DFT results

CaAl2Ge2O8 (space group P-3) was studied in rigid-ion Morse (force field), where its volume per atom equals 13 Å^3/atom.

SrCaNF (space group R3m, No. 160) was studied in DFT-PBEsol, where its volume per atom equals 17 Å^3/atom.